Calculated properties

| Crystal | Space group | System | Functional | Remark | Result |
|---|---|---|---|---|---|
| K3SbTe4 | R3c | -1.6% uniaxial strain along [11-20] | PW91 | - | CBM effective mass 0.45 m0 |
| 2H delafossite AgInO2 | - | -3% (0001) biaxial strain, out-of-plane dimension fixed | r²SCAN | doubtful | direction-averaged hole mass mh (harmonic mean) 1.116 m0 |
| Sn3SSe5 | P3m1 | +2% biaxial strain in the (0001) plane | PBE+D3(BJ) | - | E(ε) − E(0) 6.725 meV/atom; average in-plane stress (σxx + σyy)/2 (tensile > 0) 2.085 GPa |
| kyawthuite (BiSbO4) | - | +2% (001) biaxial strain, out-of-plane dimension fixed | HSE06@PBE | doubtful: the k-points may have missed a band edge, or a crossing of bands | theoretical minimum vertical band gap 4.050 eV |
| Sc4GeAlC2 | P-6m2, No. 187 | -3% strain applied along the [0001] axis | GGA-PBEsol | - | electronic density of states near the Fermi level (within about 0.2 eV) 0.474 states/eV per atom |
| In3GaN4 | Amm2, No. 38 | - | GGA-PBEsol | doubtful | ΘD (elastic) 405.3 K |
| Hf2TiCN2 | Imm2, No. 44 | +2.25% biaxial strain parallel to (001) | r²SCAN | - | a-axis length 3.232 Å; b-axis lattice constant 4.590 Å; lattice parameter c 9.368 Å; mass per unit volume 10.63 g/cm³; average nearest-neighbor distance ⟨dNN⟩ 2.225 Å; shortest bond length from N to its first coordination sphere 2.231 Å |
| HfCl3 | P-31m, No. 162 | - | rev-vdW-DF2 | - | mean atomic volume 23.3 Å^3/atom |
| CoCu | P63/mmc, No. 194 | - | EAM (force field) | - | bulk modulus B0 150 GPa |
| PtPdSi2 | Pmn21, No. 31 | at p = 3 GPa | r²SCAN | - | largest Pd–ligand distance in the first coordination shell 2.903 Å; dilatation ΔV/V -1.615 % |
| Ti3V2CN4 | R3m, No. 160 | - | GGA-PBE | doubtful: it includes the strain energy of another functional's geometry | enthalpy of formation -1.49 eV/atom |
| In | Cmce, No. 64 | - | revPBE | - | electronic density of states near the Fermi level (within about 0.4 eV) 0.345 states/eV per atom |